r2SCAN meta-GGA predicts that monoclinic Ca$_2$P$_2$Se$_6$ (space group No. 14) (temperature: 600, carriers: electrons, doping: 19) has a second-best-axis μ$_n$ at 600 K computed with AMSET of 1 cm²/Vs, a relative contribution of polar optical phonons to electron scattering in the pure crystal at 600 K of 98 %, a Fröhlich scattering rate for electrons in the pristine material at 600 K of 462.4 per ps, an electron mobility at n = 10¹⁹ cm⁻³ and 600 K (AMSET) of 2 cm²/Vs, an electrical conductivity at an electron concentration of 10¹⁹ cm⁻³ and 600 K (AMSET) of 3 S/cm and an AMSET-calculated best-axis power factor (PF) at 600 K, maximized over electron concentration of 6.5 μW/(cm K²). HSE06 hybrid DFT gives Cs2Li2SiO4 (space group P-1) a calculated smallest direct gap of 5.69 eV. r2SCAN's bands fitted to HSE06's (with spin-orbit coupling) gives orthorhombic Cd$_2$HgTe$_3$ (space group No. 36) a band gap used in the calculation (HSE06 with spin-orbit coupling) of 0.76 eV. r2SCAN meta-GGA predicts that tetragonal triiron aluminide (space group No. 139) has a modulus of rigidity (G) of 50 GPa and a modulus of elasticity of 135 GPa. In experiments on Fe3Al (D03, Fm-3m), the Young's modulus is 141 GPa (298 K). r2SCAN, of the electrons alone, at long wavelengths predicts that rhombohedral GaO$_4$ScZn (space group No. 160) has a refractive index anisotropy (Δn) of 0.030 and an optical refractive index of 2.010. HSE06 hybrid DFT gives tetragonal O$_6$Sn$_2$Ti (space group No. 136) a lattice thermal conductivity along the a axis at 300 K from the Boltzmann transport equation with HSE06 of 17.16 W/(m·K), a phononic thermal conductivity κ$_{ph}$ parallel to the crystallographic b axis at 300 K from the BTE at the HSE06 level of 17.16 W/(m·K), a component of the lattice thermal conductivity tensor along c at 300 K (DFT-HSE06, BTE) of 20.95 W/(m·K), a Λ at κ$_{cum}$/κ$_L$ = 0.5 (HSE06 phonon BTE, 300 K) of 60.1 nm, an orientation-averaged phonon thermal conductivity at 300 K excluding phonon-isotope scattering (BTE with the HSE06 hybrid functional) of 18.87 W/(m·K) and a four-phonon scattering rate normalized to the total rate for heat-carrying phonons at 300 K (BTE at the HSE06 level) of 3.6 %. HSE06 hybrid DFT gives orthorhombic InLiSTe (space group No. 24) a calculated bandgap energy of 2.48 eV. r2SCAN+rVV10 predicts that tetragonal silicon(IV) sulfide has a ρ of 2.36 g/cm³, an energy relative to competing phases of 6 meV per atom and a crystal binding energy relative to isolated atoms of 4.39 eV per atom. In the lab, SiS2 (Ibam) shows a density of 2020 kg/m³ (298 K) and a cohesive energy of 4.21 eV per atom (heats of formation). r2SCAN+rVV10 gives tetragonal ordered ZnTe$_{0.5}$S$_{0.5}$ (space group No. 122) a total magnetic moment per atom of 0.00 μB/atom. r2SCAN meta-GGA gives Ni7Si3 (space group C2/m) a modulus of rigidity (G) of 77 GPa and a modulus of elasticity of 206 GPa. r2SCAN meta-GGA predicts that rhombohedral N$_8$Ti$_3$Y$_5$ (space group No. 166) has a ρ$_{ph}$(300 K) along the best-conducting direction (r2SCAN, SOC-corrected where applicable) of 37.89 μΩ-cm and an electron–phonon resistivity ρ$_e$-ph at 300 K times mass density of 242.1 μΩ cm g/cm³. r2SCAN+rVV10 predicts that monoclinic Mg$_2$S$_3$Zn (space group No. 9) has a highest principal lattice thermal conductivity (LTC) at 300 K from an r2SCAN phonon BTE calculation of 13.83 W/(m·K).